[DFT (PBE)] LuN (Fm-3m), (001) surface, 9.5 Å film: EA = 3.0 eV
[r2SCAN meta-GGA] MoSeTe (P6₃mc, #186), 2D form, 2 layers thick (remark: doubtful): EA = 3.4 eV